Simulation summary

adsorbed O atom on the bare (111) surface of aluminum, coverage of 0.91 × 10¹⁴ cm⁻²
functional: r2SCAN+rVV10
remark: some Bader basins are ill defined
Bader charge on the adsorbate (net, positive for electron loss): -1.83 e

TaCl5 on amorphous Si3N4 bearing NH2 and NH at 4.3 and 4.3 per nm², respectively, molecular adsorption, coverage 0.86 nm⁻²
functional: r2SCAN+rVV10
remark: one small patch, and a learned potential made the glass; the surface is metastable, as it has a lower form; a bond of the surface opens
Bader charge on the adsorbate (net, positive for electron loss): -0.36 e
vacuum level shift upon adsorption: 1.87 eV

Ti(HCl)(NH2)Cl2(ads) on TiN(100) with N/Ti termination
functional: rev-vdW-DF2
Bader charge on the adsorbate (net): -0.37 e
adsorption-induced work function change at a coverage of one adsorbate per 1.07 nm²: 0.24 eV
maximum harmonic vibrational wavenumber of the adsorbate: 3429 1/cm

SiCl2OC(CH3)(CHC(CH3)(O)) adsorption on Co/Si-terminated CoSi(100)
functional: rev-vdW-DF2
Bader charge on the adsorbate (net): -0.90 e
adsorption-induced work function change at a coverage of one adsorbate per 1.56 nm²: 0.07 eV
maximum harmonic vibrational wavenumber of the adsorbate: 3064 1/cm

SiHCl3(ads) on clean W(110), molecular adsorption, coverage 0.88 nm⁻²
functional: r2SCAN+rVV10
remark: at best metastable, as a reacted form is lower in r2SCAN+rVV10
Bader charge on the adsorbate (net, positive for electron loss): -0.10 e
Δφ upon adsorption: -1.14 eV

NO adsorbed on Mo(110), with half a layer of O in threefold hollows (2×1), coverage 0.89 per nm², intact
functional: r2SCAN+rVV10
remark: a bond of the surface opens
Bader charge on the adsorbate (net, positive for electron loss): -1.22 e
Δφ upon adsorption: 0.33 eV
adsorbate spin magnetic moment from Hirshfeld partitioning (absolute value): 0.00 Bohr magnetons

GaEt3 adsorbed on bare α-quartz SiO2(0001), closed by siloxane bridges, coverage 0.70 per nm², intact
functional: r2SCAN+rVV10
Bader charge on the adsorbate (net, positive for electron loss): 0.01 e
vacuum level shift upon adsorption: 0.07 eV

GeH4 adsorbate on a bare silicon (100) substrate, p(2×2) buckled-dimer surface, molecular adsorption, coverage 0.85 nm⁻²
functional: r2SCAN+rVV10
remark: at best metastable, as a reacted form is lower in r2SCAN+rVV10
Bader charge on the adsorbate (net, positive for electron loss): -0.01 e
vacuum level shift upon adsorption: -0.48 eV

NH3 adsorbed on fluorinated α-Al2O3(0001), with 5.1 terminal F and 5.1 bridging F per nm², coverage 0.73 per nm², intact
functional: r2SCAN+rVV10
remark: a bond of the surface opens
Bader charge on the adsorbate (net, positive for electron loss): 0.05 e
vacuum level shift upon adsorption: -1.10 eV

Ti(C2H4)F3 adspecies on the Al termination of Al3Ti(110)
functional: rev-vdW-DF2
Bader charge on the adsorbate (net): -2.57 e
adsorption-induced work function change at a coverage of one adsorbate per 1.4 nm²: 0.02 eV
maximum harmonic vibrational wavenumber of the adsorbate: 2978 1/cm

SiCl4 adsorbed on hydroxylated rutile SnO2(110), with 4.7 terminal OH and 4.7 bridging OH per nm², coverage 0.78 per nm², intact
functional: r2SCAN+rVV10
Bader charge on the adsorbate (net, positive for electron loss): 0.01 e
vacuum level shift upon adsorption: 0.00 eV

CH3N(CH2)CHC(CH2)O on Cu(111)
functional: rev-vdW-DF2
Bader charge on the adsorbate (net): -0.52 e
adsorption-induced work function change at a coverage of one adsorbate per 0.9 nm²: -1.01 eV
maximum harmonic vibrational wavenumber of the adsorbate: 3105 1/cm

AlH3Cl(ads) on Al3Sc(111) with Al/Sc termination
functional: rev-vdW-DF2
remark: some starts fell apart, so it may be short-lived
Bader charge on the adsorbate (net): -0.94 e
adsorption-induced work function change at a coverage of one adsorbate per 1.16 nm²: 0.47 eV
maximum harmonic vibrational wavenumber of the adsorbate: 1904 1/cm

Rh(acac)(cod) adsorbed on Rh(111) precovered with 1.3 acac per nm², 1.57 nm² cell, acac: acetylacetonate, cod: 1,5-cyclooctadiene
functional: rev-vdW-DF2
Bader charge on the adsorbate (net): -0.30 e
work function shift upon adsorption: -0.74 eV
maximum harmonic vibrational wavenumber of the adsorbate: 3061 1/cm

BCl3 on Ir(111) precovered with 0.25 ML O in fcc sites, (2×2) cell, molecular adsorption, coverage 0.98 nm⁻²
functional: r2SCAN+rVV10
remark: partly dissociated, with a bond stretched by over 18%; a bond of the surface opens
Bader charge on the adsorbate (net, positive for electron loss): 0.48 e
Δφ upon adsorption: 0.40 eV

Al(acac)(CH3) adsorbed on Pt(111), acac: acetylacetonate
functional: rev-vdW-DF2
Bader charge on the adsorbate (net): 1.26 e
adsorption-induced work function change at a coverage of one adsorbate per 1.29 nm²: -1.37 eV
maximum harmonic vibrational wavenumber of the adsorbate: 3122 1/cm

H2O on an initially clean (110) surface of InP, molecular adsorption, coverage 0.68 nm⁻²
functional: r2SCAN+rVV10
Bader charge on the adsorbate (net, positive for electron loss): -0.01 e
vacuum level shift upon adsorption: -0.06 eV

SiF4 on an initially clean (110) surface of NiAl, molecular adsorption, coverage 1.08 nm⁻²
functional: r2SCAN+rVV10
remark: partly dissociated, with a bond stretched by over 18%
Bader charge on the adsorbate (net, positive for electron loss): -1.04 e
Δφ upon adsorption: 0.72 eV

tBuCOOH adsorbed on 4H-SiC(0001), with one OH on each top Si atom, molecular adsorption, coverage 1.02 nm⁻²
functional: r2SCAN+rVV10
remark: an idealized termination
Bader charge on the adsorbate (net, positive for electron loss): -0.01 e
vacuum level shift upon adsorption: -0.18 eV

CH3C(CH2)(CH3)N adsorbed on Si-terminated tetragonal MoSi2(112) precovered with 16.9 Si per nm², 1.24 nm² cell
functional: rev-vdW-DF2
remark: the surface itself rearranges; the layer rearranges into a lower form than its reference
Bader charge on the adsorbate (net): -2.04 e
work function shift upon adsorption: -0.69 eV
maximum harmonic vibrational wavenumber of the adsorbate: 3013 1/cm

CH3C(CH2)NC(ads) on NiSi(111) with Ni/Si termination
functional: rev-vdW-DF2
remark: the surface itself rearranges
Bader charge on the adsorbate (net): -2.49 e
adsorption-induced work function change at a coverage of one adsorbate per 1.16 nm²: -0.47 eV
maximum harmonic vibrational wavenumber of the adsorbate: 3022 1/cm

CHCC adsorbed on Si-terminated ZrSi2(021) (axes c < a < b)
functional: rev-vdW-DF2
Bader charge on the adsorbate (net): -1.96 e
adsorption-induced work function change at a coverage of one adsorbate per 0.92 nm²: -0.33 eV
maximum harmonic vibrational wavenumber of the adsorbate: 3029 1/cm

Ni(EtCp)2 adsorbed on Ni-terminated δ-Ni2Si(100) (axes b < a < c) precovered with 22.9 Ni per nm², periodic surface cell of 1.57 square nanometres
functional: rev-vdW-DF2
Bader charge on the adsorbate (net): 0.11 e
work function shift upon adsorption: -1.12 eV
maximum harmonic vibrational wavenumber of the adsorbate: 3152 1/cm

WOCl4 on an initially clean (110) surface of RuAl, molecular adsorption, coverage 1.00 nm⁻²
functional: r2SCAN+rVV10
remark: at best metastable, as a reacted form is lower in r2SCAN+rVV10
Bader charge on the adsorbate (net, positive for electron loss): -1.48 e
Δφ upon adsorption: 0.59 eV